Relaxed structures from a DFT study of interstitial B at the C core of the basal 90° Shockley partial in SiC (P63mc)

They can include metastable forms and reference structures, such as a clean host or a free molecule. Learned potentials proposed many of the starting structures, and made any amorphous part.

The defect in the dipole's cell (BC448Si448, charge -3), relaxed in r2SCAN:
897
Lattice="19.5527 -20.1928 -1.5565 17.7566 20.1928 1.5522 0 0 12.3107" pbc="T T T"
C 17.566 -17.967 -0.016
Si 19.356 -17.34 -0.011
C 19.446 -15.447 -0.012
Si 15.937 -14.8 -0.011
Si 21.233 -14.821 -0.013
C 15.972 -12.91 -0.011
C 21.282 -12.915 -0.012
Si 14.208 -12.282 -0.01
Si 19.512 -12.289 -0.012
Si 24.845 -12.298 -0.016
C 14.209 -10.412 -0.01
C 19.523 -10.397 -0.011
C 24.863 -10.387 -0.013
Si 12.435 -9.798 -0.01
Si 17.746 -9.771 -0.011
Si 28.432 -9.761 -0.013
Si 23.083 -9.749 -0.012
C 12.425 -7.932 -0.014
C 17.731 -7.882 -0.012
C 23.081 -7.84 -0.01
C 28.445 -7.83 -0.008
Si 8.89 -7.332 -0.01
Si 14.186 -7.299 -0.011
Si 19.497 -7.243 -0.011
Si 24.862 -7.194 -0.009
Si 30.238 -7.209 -0.016
C 8.898 -5.481 -0.015
C 14.159 -5.435 -0.014
C 19.453 -5.356 -0.012
C 24.838 -5.283 -0.005
C 30.265 -5.292 -0.02
Si 10.673 -4.902 -0.021
Si 5.429 -4.778 -0.002
Si 15.897 -4.761 -0.011
Si 21.214 -4.706 -0.012
Si 32.086 -4.693 -0.011
Si 26.626 -4.617 0.029
C 10.701 -3.096 -0.037
C 5.508 -2.89 0.007
C 15.817 -2.876 -0.013
C 21.107 -2.812 -0.016
C 32.164 -2.788 -0.017
Si 9.007 -2.388 -0.005
Si 14.03 -2.276 -0.01
Si 3.79 -2.22 0.005
Si 19.287 -2.201 -0.012
Si 24.653 -2.113 0.01
Si 30.377 -2.109 -0.029
C 13.854 -0.393 -0.005
C 3.956 -0.325 0.006
C 19.087 -0.317 -0.015
C 35.999 -0.306 -0.01
C 26.572 -2.685 0.089
B 9.671 -0.532 0.362
Si 27.171 0.538 0.369
C 11.093 -0.589 1.318
Si 25.084 0.536 1.401
C 20.212 -17.976 1.531
Si 22.016 -17.355 1.534
C 22.105 -15.456 1.53
C 16.801 -15.435 1.526
Si 18.578 -14.812 1.525
Si 23.903 -14.836 1.529
C 13.326 -12.888 1.529
C 18.624 -12.914 1.527
C 23.948 -12.923 1.526
Si 16.858 -12.287 1.527
Si 22.175 -12.289 1.527
C 11.552 -10.417 1.531
C 16.864 -10.405 1.527
C 22.191 -10.387 1.527
C 27.537 -10.401 1.526
Si 9.777 -9.804 1.532
Si 15.089 -9.786 1.53
Si 20.409 -9.761 1.528
Si 25.759 -9.747 1.527
C 9.774 -7.944 1.527
C 15.075 -7.908 1.529
C 20.398 -7.862 1.528
C 25.765 -7.826 1.529
Si 11.545 -7.335 1.532
Si 16.835 -7.266 1.528
Si 22.172 -7.222 1.528
Si 27.553 -7.186 1.535
C 11.538 -5.489 1.532
C 6.273 -5.435 1.533
C 16.795 -5.389 1.527
C 22.13 -5.329 1.529
C 27.563 -5.267 1.546
Si 8.048 -4.837 1.532
Si 13.278 -4.813 1.527
Si 18.542 -4.732 1.528
Si 23.901 -4.673 1.532
Si 29.389 -4.657 1.532
C 8.097 -2.987 1.53
C 13.239 -2.952 1.525
C 2.894 -2.854 1.544
C 18.443 -2.843 1.526
C 23.789 -2.78 1.533
C 29.457 -2.761 1.532
Si 11.477 -2.38 1.489
Si 6.415 -2.256 1.534
Si 16.636 -2.229 1.536
Si 21.952 -2.174 1.529
Si 33.119 -2.176 1.526
C 6.559 -0.359 1.547
C 1.325 -0.311 1.546
C 16.443 -0.347 1.53
C 21.707 -0.292 1.526
C 33.356 -0.287 1.499
Si 8.363 0.269 1.51
Si 19.904 0.323 1.533
Si 35.152 0.336 1.52
Si 29.926 0.395 1.524
C 14.35 2.133 1.539
C 3.319 2.207 1.545
C 8.702 2.168 1.504
C 19.722 2.217 1.536
C 24.908 2.388 1.548
Si 10.596 2.674 1.506
Si 5.137 2.82 1.539
Si 16.118 2.789 1.541
Si 21.463 2.864 1.536
Si 31.853 2.889 1.541
C 10.618 4.619 1.523
C 5.223 4.721 1.539
C 16.046 4.689 1.538
C 21.391 4.751 1.544
C 31.918 4.776 1.543
Si 7.031 5.329 1.525
Si 12.418 5.26 1.537
Si 17.817 5.34 1.542
Si 28.424 5.455 1.549
C 7.066 7.249 1.534
C 12.422 7.195 1.54
C 17.787 7.241 1.544
C 28.425 7.319 1.546
Si 10.642 7.843 1.538
Si 15.997 7.849 1.544
Si 21.339 7.891 1.547
C 10.654 9.768 1.542
C 16.003 9.751 1.546
C 21.331 9.77 1.547
C 26.645 9.778 1.547
Si 14.226 10.39 1.545
Si 19.56 10.399 1.546
Si 24.872 10.394 1.548
C 14.254 12.3 1.547
C 19.58 12.291 1.548
C 24.873 12.262 1.547
Si 16.044 12.925 1.548
Si 21.358 12.914 1.548
C 16.101 14.819 1.55
Si 27.665 -2.092 1.605
Si 14.584 0.225 1.584
Si 3.128 0.316 1.552
C 30.078 2.286 1.557
Si 26.66 2.991 1.601
C 26.661 4.847 1.574
Si 23.142 5.407 1.552
C 23.116 7.287 1.55
Si 26.651 7.918 1.553
C 21.403 14.796 1.551
Si 17.898 15.452 1.551
C 18.005 17.347 1.554
Si 16.256 17.994 1.551
C 28.156 -0.24 1.735
Si 8.97 -2.288 3.031
Si 24.694 -2.117 3.041
C 9.068 -0.399 3.03
C 30.817 -0.253 3.013
C 24.419 -0.235 2.998
Si 22.563 0.361 3.044
Si 32.559 0.359 3.049
C 17.562 -17.966 3.063
Si 19.35 -17.34 3.065
C 19.442 -15.446 3.066
Si 15.946 -14.789 3.065
Si 21.23 -14.817 3.067
C 15.978 -12.903 3.067
C 21.28 -12.913 3.065
Si 14.21 -12.285 3.07
Si 19.51 -12.288 3.066
Si 24.845 -12.296 3.065
C 14.211 -10.415 3.07
C 19.522 -10.396 3.067
C 24.863 -10.385 3.066
Si 12.437 -9.803 3.07
Si 17.745 -9.771 3.067
Si 28.432 -9.757 3.067
Si 23.083 -9.749 3.066
C 12.43 -7.941 3.069
C 17.729 -7.882 3.068
C 23.081 -7.839 3.067
C 28.445 -7.829 3.074
Si 8.898 -7.332 3.066
Si 14.186 -7.295 3.069
Si 19.496 -7.244 3.067
Si 24.863 -7.195 3.068
Si 30.238 -7.208 3.075
C 8.909 -5.481 3.061
C 14.159 -5.43 3.07
C 19.45 -5.357 3.068
C 24.84 -5.286 3.068
C 30.268 -5.292 3.083
Si 10.664 -4.852 3.063
Si 5.433 -4.772 3.071
Si 15.899 -4.761 3.068
Si 21.211 -4.708 3.067
Si 32.092 -4.701 3.073
Si 26.629 -4.619 3.075
C 10.676 -2.994 3.062
C 5.519 -2.881 3.076
C 15.816 -2.892 3.07
C 21.099 -2.817 3.067
C 32.184 -2.808 3.077
C 26.58 -2.688 3.077
Si 3.798 -2.219 3.083
Si 14.021 -2.25 3.069
Si 19.28 -2.204 3.068
Si 30.415 -2.114 3.069
C 13.812 -0.448 3.081
C 3.968 -0.325 3.097
C 19.067 -0.321 3.065
C 35.989 -0.303 3.072
Si 10.925 0.128 3.069
Si 0.49 0.327 3.09
Si 5.773 0.286 3.102
Si 17.254 0.29 3.072
C 11.452 2.024 3.064
C 6.008 2.181 3.085
C 17.06 2.188 3.07
C 22.353 2.248 3.077
C 32.702 2.252 3.074
C 27.521 2.375 3.146
Si 13.342 2.64 3.068
Si 7.847 2.795 3.056
Si 18.81 2.832 3.071
Si 24.068 2.932 3.099
Si 34.478 2.869 3.075
Si 29.273 2.994 3.091
C 13.316 4.603 3.074
C 7.907 4.698 3.073
C 18.73 4.723 3.077
C 24.027 4.804 3.1
C 29.297 4.847 3.083
Si 9.725 5.275 3.07
Si 15.11 5.283 3.076
Si 20.489 5.371 3.081
Si 25.78 5.446 3.108
Si 31.069 5.431 3.082
C 9.745 7.21 3.077
C 15.1 7.207 3.079
C 20.458 7.263 3.084
C 25.768 7.313 3.095
Si 13.315 7.836 3.078
Si 7.968 7.87 3.077
Si 18.675 7.872 3.081
Si 23.994 7.91 3.089
Si 29.311 7.915 3.085
C 13.327 9.753 3.081
C 18.672 9.763 3.084
C 23.986 9.777 3.086
Si 11.551 10.411 3.081
Si 16.897 10.392 3.083
Si 22.215 10.401 3.086
C 11.571 12.338 3.085
C 16.924 12.293 3.085
C 22.226 12.282 3.087
Si 13.369 12.945 3.084
Si 18.706 12.922 3.087
Si 24.002 12.891 3.085
C 13.416 14.845 3.085
C 18.762 14.812 3.089
Si 20.551 15.445 3.09
Si 15.226 15.463 3.088
C 15.329 17.361 3.088
Si 18.913 17.987 3.094
Si 27.877 0.563 3.44
Si 8.382 0.247 4.538
Si 29.965 0.536 4.469
C 20.209 -17.974 4.605
Si 22.012 -17.349 4.611
C 22.101 -15.452 4.605
C 16.797 -15.437 4.604
Si 18.576 -14.81 4.605
Si 23.899 -14.834 4.604
C 13.323 -12.896 4.609
C 18.623 -12.912 4.605
C 23.945 -12.921 4.603
Si 16.857 -12.286 4.607
Si 22.173 -12.287 4.604
C 11.553 -10.418 4.61
C 16.863 -10.404 4.607
C 22.19 -10.386 4.605
C 27.537 -10.397 4.604
Si 9.778 -9.807 4.609
Si 15.089 -9.783 4.608
Si 20.41 -9.759 4.605
Si 25.76 -9.744 4.605
C 9.776 -7.949 4.603
C 15.074 -7.905 4.609
C 20.4 -7.86 4.606
C 25.765 -7.822 4.608
Si 11.544 -7.332 4.603
Si 16.834 -7.264 4.608
Si 22.175 -7.219 4.606
Si 27.549 -7.176 4.613
C 11.534 -5.48 4.602
C 6.278 -5.434 4.606
C 16.793 -5.387 4.61
C 22.137 -5.323 4.606
C 27.541 -5.244 4.624
Si 8.054 -4.837 4.588
Si 13.271 -4.805 4.607
Si 18.541 -4.731 4.607
Si 23.913 -4.666 4.605
Si 29.345 -4.608 4.609
C 8.108 -2.973 4.561
C 2.898 -2.853 4.622
C 13.221 -2.934 4.615
C 18.438 -2.842 4.609
C 23.823 -2.764 4.596
C 29.342 -2.636 4.604
Si 11.456 -2.373 4.64
Si 6.418 -2.265 4.616
Si 16.632 -2.226 4.603
Si 21.965 -2.172 4.598
Si 33.128 -2.176 4.608
C 1.35 -0.312 4.634
C 16.436 -0.345 4.617
C 21.709 -0.292 4.574
C 33.354 -0.286 4.605
Si 14.576 0.231 4.569
Si 19.905 0.324 4.591
Si 35.151 0.338 4.616
Si 25.122 0.39 4.598
C 8.729 2.134 4.591
C 14.36 2.139 4.598
C 3.336 2.204 4.638
C 19.718 2.218 4.608
C 24.954 2.287 4.63
C 30.135 2.386 4.619
Si 10.615 2.686 4.612
Si 5.163 2.806 4.643
Si 16.125 2.792 4.601
Si 21.457 2.865 4.612
Si 31.887 2.933 4.617
C 10.623 4.625 4.617
C 5.23 4.713 4.629
C 16.05 4.692 4.612
C 21.388 4.752 4.618
C 26.659 4.834 4.65
C 31.936 4.804 4.618
Si 7.035 5.33 4.619
Si 12.426 5.266 4.61
Si 17.819 5.342 4.613
Si 23.135 5.419 4.627
Si 28.425 5.445 4.632
C 12.424 7.2 4.617
C 17.789 7.242 4.619
C 7.066 7.251 4.621
C 23.112 7.294 4.627
C 28.425 7.313 4.626
Si 10.644 7.848 4.615
Si 16 7.851 4.615
Si 21.336 7.894 4.623
Si 26.652 7.917 4.631
C 10.655 9.771 4.62
C 16.003 9.753 4.618
C 21.33 9.773 4.623
C 26.646 9.776 4.625
Si 14.227 10.393 4.619
Si 19.559 10.4 4.622
Si 24.873 10.395 4.624
C 14.254 12.304 4.622
C 19.58 12.293 4.625
C 24.877 12.265 4.622
Si 16.044 12.926 4.623
Si 21.359 12.916 4.625
C 16.101 14.821 4.626
C 21.406 14.8 4.628
Si 17.898 15.454 4.628
C 18.005 17.351 4.633
Si 16.253 17.995 4.629
Si 27.388 -2.063 4.672
C 6.596 -0.367 4.66
Si 3.169 0.312 4.654
Si 26.666 2.974 4.673
C 26.896 -0.232 4.797
C 10.96 -0.572 4.905
C 9.48 -0.562 5.733
C 17.562 -17.967 6.137
Si 19.35 -17.338 6.142
C 19.442 -15.445 6.142
Si 15.936 -14.8 6.144
Si 21.227 -14.817 6.141
C 15.972 -12.91 6.144
C 21.279 -12.912 6.142
Si 14.208 -12.282 6.145
Si 19.51 -12.287 6.143
Si 24.845 -12.294 6.14
C 14.209 -10.412 6.146
C 19.522 -10.395 6.144
C 24.863 -10.384 6.143
Si 12.435 -9.798 6.148
Si 17.746 -9.77 6.145
Si 28.433 -9.755 6.143
Si 23.083 -9.748 6.143
C 12.424 -7.93 6.148
C 17.732 -7.881 6.146
C 23.081 -7.839 6.145
C 28.446 -7.827 6.148
Si 8.894 -7.342 6.138
Si 14.184 -7.291 6.148
Si 19.498 -7.242 6.145
Si 24.862 -7.193 6.146
Si 30.238 -7.207 6.139
C 8.904 -5.497 6.125
C 19.454 -5.355 6.144
C 30.266 -5.291 6.135
Si 5.428 -4.791 6.144
Si 15.893 -4.756 6.146
Si 21.214 -4.705 6.143
Si 32.086 -4.693 6.144
C 5.51 -2.907 6.144
C 15.804 -2.869 6.15
C 21.107 -2.811 6.14
C 32.164 -2.788 6.138
Si 8.996 -2.379 6.069
Si 14.014 -2.262 6.149
Si 19.287 -2.2 6.141
Si 30.377 -2.109 6.126
C 19.086 -0.315 6.142
C 24.241 -0.259 6.101
C 36.003 -0.306 6.146
C 30.636 -0.219 6.077
Si 17.265 0.3 6.14
Si 22.498 0.352 6.124
Si 32.491 0.37 6.123
C 11.669 2.122 6.13
C 17.061 2.195 6.145
C 22.343 2.248 6.147
Si 13.45 2.771 6.133
Si 18.814 2.835 6.147
C 13.369 4.676 6.149
Si 15.144 5.322 6.15
C 14.152 -5.42 6.151
C 24.838 -5.282 6.151
Si 10.667 -4.89 6.152
Si 26.626 -4.616 6.184
C 10.68 -3.069 6.166
C 26.572 -2.684 6.244
Si 3.804 -2.225 6.166
Si 24.653 -2.113 6.165
C 13.806 -0.381 6.154
C 4.04 -0.332 6.213
Si 12.001 0.219 6.186
Si 0.49 0.328 6.16
C 6.066 2.163 6.194
C 32.689 2.252 6.153
C 27.512 2.355 6.225
Si 7.923 2.759 6.152
Si 24.061 2.936 6.152
Si 29.267 2.946 6.174
Si 34.469 2.864 6.153
C 7.931 4.68 6.157
C 18.732 4.726 6.153
C 24.024 4.806 6.158
C 29.29 4.818 6.169
Si 9.741 5.291 6.155
Si 20.492 5.372 6.157
Si 25.78 5.445 6.182
Si 31.062 5.418 6.16
C 9.748 7.221 6.156
C 15.116 7.229 6.157
C 20.459 7.263 6.161
C 25.768 7.312 6.171
Si 13.326 7.847 6.152
Si 7.97 7.878 6.157
Si 18.676 7.874 6.158
Si 23.993 7.909 6.166
Si 29.312 7.915 6.163
C 13.331 9.757 6.157
C 18.672 9.764 6.16
C 23.986 9.776 6.163
Si 11.554 10.41 6.159
Si 16.897 10.393 6.159
Si 22.216 10.401 6.162
C 11.577 12.329 6.163
C 16.923 12.294 6.162
C 22.227 12.283 6.163
Si 13.372 12.943 6.164
Si 18.706 12.922 6.163
Si 24.004 12.89 6.16
C 13.422 14.843 6.167
C 18.762 14.812 6.166
Si 20.552 15.444 6.167
Si 15.23 15.463 6.166
C 15.335 17.36 6.168
Si 18.918 17.987 6.174
Si 5.912 0.261 6.258
Si 27.171 0.538 6.524
Si 9.461 0.216 7.444
C 8.089 -3.022 7.599
Si 25.084 0.536 7.557
C 8.963 2.123 7.615
C 20.205 -17.975 7.679
Si 22.006 -17.349 7.678
C 22.099 -15.452 7.679
C 16.8 -15.435 7.681
Si 18.576 -14.811 7.68
Si 23.897 -14.831 7.674
C 13.325 -12.889 7.685
C 18.623 -12.913 7.682
C 23.944 -12.92 7.677
Si 16.858 -12.287 7.682
Si 22.172 -12.287 7.681
C 11.55 -10.417 7.687
C 16.864 -10.405 7.683
C 22.19 -10.386 7.682
C 27.539 -10.398 7.681
Si 9.776 -9.803 7.689
Si 15.09 -9.785 7.684
Si 20.409 -9.76 7.683
Si 25.76 -9.746 7.682
C 9.772 -7.94 7.685
C 15.077 -7.907 7.683
C 20.399 -7.862 7.683
C 25.766 -7.825 7.685
Si 11.543 -7.33 7.692
Si 16.835 -7.263 7.683
Si 22.173 -7.222 7.683
Si 27.553 -7.185 7.691
C 11.53 -5.477 7.697
C 6.268 -5.445 7.686
C 16.795 -5.382 7.683
C 22.131 -5.329 7.684
C 27.563 -5.266 7.701
Si 8.048 -4.862 7.653
Si 13.263 -4.795 7.688
Si 18.544 -4.73 7.682
Si 23.902 -4.673 7.687
Si 29.39 -4.657 7.688
C 2.898 -2.862 7.699
C 13.203 -2.91 7.695
C 18.443 -2.839 7.681
C 23.79 -2.779 7.688
C 29.457 -2.761 7.688
Si 6.394 -2.344 7.696
Si 11.431 -2.31 7.691
Si 16.64 -2.224 7.682
Si 21.954 -2.173 7.683
Si 33.118 -2.177 7.681
C 11.232 -0.416 7.748
C 1.334 -0.312 7.7
C 16.442 -0.339 7.684
C 21.709 -0.291 7.681
C 33.353 -0.287 7.652
Si 3.144 0.313 7.714
Si 14.627 0.273 7.687
Si 19.908 0.326 7.685
Si 35.148 0.336 7.672
Si 29.926 0.395 7.679
C 3.327 2.206 7.703
C 14.384 2.171 7.686
C 19.722 2.22 7.688
C 30.077 2.286 7.712
C 24.907 2.388 7.704
Si 5.154 2.811 7.702
Si 10.752 2.763 7.675
Si 16.149 2.812 7.687
Si 21.463 2.866 7.69
Si 31.852 2.889 7.696
C 5.227 4.718 7.696
C 10.679 4.671 7.688
C 16.062 4.708 7.692
C 21.391 4.752 7.698
C 26.661 4.847 7.73
C 31.918 4.775 7.698
Si 7.036 5.332 7.682
Si 12.461 5.309 7.69
Si 17.829 5.35 7.694
Si 23.142 5.407 7.706
Si 28.424 5.454 7.704
C 12.438 7.225 7.695
C 17.794 7.248 7.697
C 7.066 7.252 7.691
C 23.116 7.287 7.705
C 28.425 7.319 7.701
Si 10.649 7.853 7.695
Si 16.006 7.862 7.696
Si 21.339 7.891 7.7
Si 26.651 7.918 7.708
C 10.657 9.774 7.699
C 16.006 9.759 7.699
C 21.331 9.77 7.7
C 26.645 9.778 7.703
Si 14.227 10.394 7.699
Si 19.559 10.398 7.7
Si 24.871 10.393 7.702
C 14.254 12.303 7.702
C 19.578 12.29 7.702
C 24.873 12.261 7.699
Si 16.044 12.926 7.702
Si 21.356 12.911 7.702
C 16.102 14.82 7.704
C 21.402 14.792 7.704
Si 17.899 15.451 7.706
C 18.007 17.347 7.71
Si 16.258 17.994 7.706
Si 27.665 -2.091 7.761
Si 26.659 2.991 7.756
C 6.742 -0.501 7.877
C 28.155 -0.24 7.89
C 8.24 -0.495 8.607
Si 8.839 -2.31 9.147
C 17.561 -17.967 9.218
Si 19.348 -17.341 9.218
C 19.442 -15.446 9.22
Si 15.946 -14.79 9.221
Si 21.228 -14.816 9.22
C 15.978 -12.904 9.223
C 21.28 -12.913 9.22
Si 14.21 -12.285 9.225
Si 19.51 -12.288 9.221
Si 24.846 -12.299 9.215
C 14.211 -10.415 9.224
C 19.522 -10.396 9.222
C 24.864 -10.387 9.22
Si 12.437 -9.803 9.224
Si 17.745 -9.771 9.222
Si 28.432 -9.757 9.222
Si 23.083 -9.75 9.221
C 12.431 -7.942 9.22
C 17.731 -7.881 9.222
C 23.081 -7.84 9.222
C 28.445 -7.828 9.23
Si 8.892 -7.327 9.223
Si 14.187 -7.296 9.219
Si 19.497 -7.243 9.222
Si 24.863 -7.195 9.224
Si 30.238 -7.208 9.232
C 8.891 -5.47 9.214
C 14.16 -5.427 9.216
C 19.452 -5.356 9.222
C 24.84 -5.286 9.223
C 30.268 -5.292 9.239
Si 5.426 -4.798 9.236
Si 10.637 -4.83 9.214
Si 15.897 -4.757 9.221
Si 21.212 -4.707 9.222
Si 32.092 -4.701 9.229
Si 26.629 -4.619 9.231
C 5.512 -2.922 9.247
C 10.599 -2.947 9.211
C 15.815 -2.869 9.22
C 21.101 -2.816 9.221
C 32.183 -2.808 9.232
C 26.58 -2.688 9.233
Si 14.029 -2.26 9.226
Si 3.797 -2.235 9.24
Si 19.284 -2.202 9.221
Si 24.694 -2.116 9.197
Si 30.415 -2.114 9.224
C 13.829 -0.374 9.238
C 19.071 -0.318 9.217
C 30.817 -0.253 9.168
C 35.981 -0.304 9.221
C 24.42 -0.234 9.153
Si 0.477 0.327 9.234
Si 17.269 0.303 9.223
Si 22.563 0.362 9.199
Si 32.558 0.359 9.203
C 11.674 2.121 9.23
C 6.042 2.153 9.219
C 17.068 2.199 9.228
C 22.352 2.249 9.232
C 32.701 2.251 9.229
Si 7.921 2.745 9.156
Si 13.455 2.779 9.236
Si 18.818 2.839 9.228
Si 34.476 2.869 9.23
Si 29.273 2.994 9.246
C 7.934 4.669 9.193
C 13.373 4.681 9.231
C 18.735 4.729 9.233
C 29.296 4.847 9.239
Si 9.746 5.28 9.224
Si 15.149 5.327 9.234
Si 20.494 5.374 9.237
Si 31.069 5.43 9.237
C 9.749 7.214 9.232
C 15.118 7.234 9.236
C 20.46 7.265 9.239
Si 7.971 7.873 9.23
Si 13.326 7.851 9.237
Si 18.678 7.876 9.238
Si 23.993 7.91 9.245
Si 29.311 7.915 9.241
C 13.33 9.762 9.239
C 18.672 9.765 9.239
C 23.986 9.777 9.241
Si 11.552 10.415 9.239
Si 16.897 10.394 9.239
Si 22.214 10.398 9.241
C 11.571 12.341 9.241
C 16.923 12.294 9.241
C 22.223 12.278 9.241
Si 13.37 12.946 9.24
Si 18.706 12.92 9.242
Si 23.999 12.883 9.239
C 13.416 14.845 9.241
C 18.762 14.809 9.244
Si 20.551 15.437 9.245
Si 15.227 15.463 9.242
C 15.328 17.36 9.242
Si 18.917 17.985 9.249
C 3.969 -0.337 9.255
Si 12.006 0.22 9.253
Si 5.777 0.254 9.282
C 27.52 2.375 9.302
Si 24.067 2.932 9.254
C 24.026 4.804 9.256
Si 25.78 5.446 9.264
C 25.768 7.313 9.251
Si 27.877 0.563 9.596
Si 8.387 0.242 10.372
Si 29.966 0.536 10.625
C 11.533 -5.481 10.736
C 21.71 -0.292 10.728
Si 19.907 0.325 10.748
C 8.746 2.12 10.699
Si 7.038 5.317 10.746
C 20.209 -17.975 10.756
Si 22.011 -17.349 10.757
C 22.103 -15.453 10.756
C 16.799 -15.438 10.761
Si 18.578 -14.811 10.762
Si 23.901 -14.835 10.751
C 13.323 -12.896 10.764
C 18.624 -12.914 10.761
C 23.947 -12.923 10.754
Si 16.858 -12.287 10.762
Si 22.174 -12.289 10.758
C 11.551 -10.416 10.763
C 16.864 -10.405 10.762
C 22.191 -10.388 10.76
C 27.536 -10.402 10.757
Si 9.776 -9.803 10.765
Si 15.09 -9.784 10.761
Si 20.41 -9.76 10.761
Si 25.759 -9.747 10.76
C 9.771 -7.94 10.76
C 15.076 -7.907 10.759
C 20.401 -7.86 10.761
C 25.765 -7.824 10.763
Si 11.543 -7.332 10.75
Si 16.835 -7.264 10.76
Si 22.175 -7.22 10.761
Si 27.549 -7.177 10.769
C 6.274 -5.439 10.771
C 16.795 -5.384 10.759
C 22.138 -5.324 10.761
C 27.541 -5.244 10.78
Si 8.044 -4.827 10.757
Si 13.278 -4.818 10.756
Si 18.543 -4.731 10.761
Si 23.913 -4.666 10.76
Si 29.345 -4.608 10.764
C 8.091 -2.957 10.753
C 13.24 -2.954 10.751
C 2.892 -2.861 10.776
C 18.443 -2.841 10.76
C 23.824 -2.764 10.751
C 29.342 -2.636 10.76
Si 11.476 -2.384 10.751
Si 6.403 -2.268 10.79
Si 16.643 -2.227 10.763
Si 21.965 -2.171 10.753
Si 33.128 -2.176 10.763
Si 27.387 -2.063 10.827
C 11.309 -0.531 10.766
C 6.618 -0.377 10.83
C 1.32 -0.314 10.773
C 16.454 -0.341 10.762
C 33.352 -0.286 10.76
Si 3.12 0.314 10.782
Si 14.644 0.27 10.776
Si 35.149 0.337 10.769
Si 25.122 0.39 10.753
C 3.322 2.207 10.769
C 14.389 2.168 10.773
C 19.718 2.219 10.766
C 24.954 2.288 10.786
C 30.135 2.386 10.775
Si 10.662 2.656 10.755
Si 5.15 2.815 10.76
Si 16.15 2.811 10.773
Si 21.457 2.866 10.769
Si 31.887 2.932 10.773
Si 26.666 2.973 10.829
C 10.636 4.612 10.764
C 5.226 4.717 10.762
C 16.062 4.706 10.772
C 21.388 4.753 10.776
C 26.659 4.834 10.805
C 31.936 4.804 10.774
Si 12.434 5.278 10.77
Si 17.829 5.349 10.774
Si 23.136 5.419 10.783
Si 28.424 5.445 10.788
C 7.067 7.243 10.762
C 12.426 7.207 10.771
C 17.794 7.248 10.776
C 23.113 7.295 10.783
C 28.425 7.313 10.781
Si 10.644 7.849 10.772
Si 16.005 7.86 10.777
Si 21.337 7.894 10.78
Si 26.652 7.918 10.787
C 10.655 9.772 10.776
C 16.005 9.758 10.778
C 21.329 9.772 10.78
C 26.645 9.777 10.781
Si 14.227 10.395 10.779
Si 19.558 10.398 10.779
Si 24.872 10.395 10.781
C 14.253 12.304 10.78
C 19.577 12.289 10.781
C 24.873 12.265 10.779
Si 16.044 12.926 10.78
Si 21.355 12.908 10.781
C 16.1 14.82 10.781
C 21.4 14.788 10.784
Si 17.898 15.452 10.783
C 18.003 17.348 10.784
Si 16.251 17.995 10.781
C 26.896 -0.232 10.953
C 9.869 -0.439 11.159
C 30.637 -0.219 12.233
C 24.241 -0.26 12.257
Si 12.048 0.185 12.305
Si 0.482 0.327 12.313
Si 5.77 0.29 12.328
Si 17.268 0.296 12.31
Si 22.497 0.351 12.28
Si 32.493 0.37 12.28
C 11.637 2.084 12.301
C 6 2.18 12.303
C 17.061 2.193 12.312
C 22.343 2.248 12.304
C 32.69 2.252 12.309
Si 7.846 2.759 12.257
Si 13.424 2.757 12.311
Si 18.814 2.833 12.31
Si 24.061 2.936 12.308
Si 29.267 2.946 12.33
Si 34.471 2.863 12.31
C 7.912 4.678 12.284
C 13.356 4.663 12.308
C 18.732 4.725 12.314
C 24.024 4.806 12.314
C 29.29 4.818 12.324
Si 9.726 5.272 12.296
Si 15.135 5.315 12.311
Si 20.491 5.371 12.316
Si 25.78 5.445 12.337
Si 31.061 5.418 12.315
C 9.745 7.21 12.306
C 15.112 7.224 12.312
C 20.459 7.263 12.318
C 25.768 7.312 12.327
Si 13.319 7.837 12.314
Si 7.968 7.868 12.306
Si 18.676 7.873 12.318
Si 23.993 7.909 12.322
Si 29.311 7.916 12.318
C 13.329 9.752 12.316
C 18.672 9.763 12.319
C 23.986 9.776 12.32
Si 11.553 10.407 12.316
Si 16.896 10.391 12.319
Si 22.215 10.4 12.319
C 11.577 12.327 12.319
C 16.922 12.292 12.32
C 22.226 12.281 12.32
Si 13.372 12.942 12.32
Si 18.705 12.92 12.32
Si 24.003 12.888 12.321
C 13.421 14.842 12.323
C 18.76 14.81 12.322
Si 20.549 15.439 12.323
Si 15.229 15.463 12.322
C 15.334 17.36 12.323
Si 18.911 17.985 12.325
C 27.512 2.355 12.38
